conversion of one adsorbed N₂H₄ to 2 adsorbed NH₂ species on the molybdenum (110) surface precovered by (CH₃)₃CN at an areal density of 1.7 per nm², 1.75 nm² cell by RPBE//rev-vdW-DF2 (remark: any barrier to entering the layer is left out) -> saddle-point energy with respect to the gaseous reactant -0.57 eV
reaction Ni(Me-amd)2* → Ni(Me-amd)* + Me-amd* on Al/Ni-terminated NiAl(110), Me-amd: N,N'-dimethylacetamidinate by rev-vdW-DF2 (remark: this method missed its lab check; the saddle has no imaginary mode on a rigid slab) -> forward activation barrier from the adsorbed reactant 0.42 eV, saddle-point energy with respect to the gaseous reactant -2.91 eV
coordination change from octahedral [SnF(OH)₄(H₂O)]⁻ to trigonal bipyramidal [SnF(OH)₄]⁻ in aqueous medium (spin multiplicity 1 for both), balanced by liquid water by ωB97M-V/SMD//B3LYP-D4 with no outer waters (remark: not checked against measurements) -> standard-state Gibbs free energy change (25 °C) -1.3 kJ/mol
a rearranged form of bare β-Si3N4(0001), after replacing 4.0 N per nm² by 3 Cl each, 1.50 nm² cell by HSE06//r²SCAN+rVV10 (remark: a rebuilt layer, which a real surface needn't reach) -> valence band maximum of the slab's upper half relative to vacuum -8.02 eV, lowest empty level of the top half of the slab, measured from vacuum -3.20 eV
reaction Al(CH2CHCH2)(N(CH3)2)2* → Al(CH2CHCH2)(N(CH3)2)* + N(CH3)2* on Al/Co-terminated CoAl(110) by harmonic transition-state theory on optB88-vdW//rev-vdW-DF2 (remark: the same calculation in rev-vdW-DF2 missed its lab check on barriers) -> log10(k_rev/s⁻¹) at 300 °C, per site at unit coverages 9.8, log10 of the reactive sticking coefficient at 300 °C 0.0
a-SiC:H with 42 at.% H (modeled as Si₄₀C₄₄H₆₀), reaction Si-H + NH3 → Si-NH2 + H2 of one molecule with one Si-H bond, at one 1.48 Å bond picked as typical, with the attacked Si bonded to 1 H, 1 C and 2 Si, and the leaving H to 1 Si, before the molecule comes by r²SCAN+rVV10 (remark: the glass is a bond-switching model) -> net charge on the attacked Si by Bader partitioning 1.09 e, Bader charge of the leaving hydrogen -0.66 e
a-InGaZnO (In:Ga:Zn = 5:1:3), O atom (of a hydroxyl; neighbours Zn at 2.03 Å (which has 4 O), Zn at 2.08 Å (4 O), In at 2.28 Å (6 O); H at 0.996 Å; 1.0 Å from the defect) at interstitial H (charge +1; as a hydroxyl; nearest metals Zn at 2.3 Å, Zn at 2.6 Å, In at 2.6 Å, In at 2.6 Å and Ga at 2.8 Å), 1 eV broadening, energy scale calibrated to ZnO's measured peak by LAK with a full core hole on r²SCAN geometries (remark: not checked against measurements; a learned potential made the glass) -> maximum cross section σ_max of the sole O K-edge absorption peak 1.87 Mb
alpha-quartz SiO2 (space group P3221), Al on Si's site next to Ge on Si's site, charge -1 by r2SCAN meta-GGA -> QTAIM charge of a single Si atom 4.1 Å away from the defect centre 3.25 e, QTAIM charge of a single Si atom 4.5 Å away from the defect centre 3.25 e
gas-phase reaction TeH(NEt2) → Te + HNEt2 by PBE0-D3(BJ) (remark: not checked against measurements; the products need a change of spin) -> one-step activation enthalpy at 298 K 126.4 kJ/mol, Δ‡S (one step, 298 K, 1 bar) -5 J/(mol K)
the reaction CH2CH2CH2C* → CHCH2CH2C* + H* on Ir(111) by r²SCAN+rVV10//rev-vdW-DF2 (remark: the same calculation in rev-vdW-DF2 missed its lab check) -> forward activation barrier from the adsorbed reactant 0.42 eV
pristine GaN(10-10), ordered monolayer of the thiol C12H26S (R-SH → RS* + H*, R = dodecyl, H* on a surface anion), 4.06 molecules per nm², 2 per cell by BEEF-vdW on rev-vdW-DF2 geometries (remark: this kind of calculation missed its lab check; such changes were mostly too negative) -> work function change upon coating (vacuum level shift, no band bending) -0.75 eV
additional H adatom on Ru(0001) already carrying 7.5 H atoms/nm², 1.59 nm² cell by rev-vdW-DF2 -> shortest H-Ru distance (adsorbate H, surface Ru) 1.88 Å
the gas-phase dissociative ionization e⁻ + GaMe3(NH3) → GaMe2(NH3) + CH3⁺ + 2 e⁻ by r²SCAN-D4//ωB97X-D3(BJ) (remark: not checked against measurements) -> thermochemical threshold at 0 K 13.22 eV
bare (0001) surface of α-Al₂O₃, ordered monolayer of the phosphonic acid C11H25O3P (R-PO(OH)2 → RPO3H* + H*, R = undecyl, H* on a surface anion), 5.11 molecules per nm², 1 per cell by rev-vdW-DF2 (remark: this kind of calculation missed its lab check; protons moved, so the layer isn't quite the equation's product; includes a rearrangement of the surface) -> monolayer thickness d between the uppermost atoms of the uncoated substrate and of the molecules, neglecting H 15.2 Å
ion-pair production in the gas phase (e + TiF₃(NH₂) → TiF₂(NH₂)⁺ + F⁻ + e) by CCSD(T)//ωB97X-D3(BJ) (remark: not checked against measurements) -> thermochemical threshold at 0 K 10.60 eV
gas-phase reaction TaCl4(NHiPr) → TaHCl4 + HN=CMe2 by ωB97M(2)//PBE0-D3(BJ) (remark: not checked against measurements; the saddle lies below the separated products) -> one-step activation enthalpy at 298 K 153.8 kJ/mol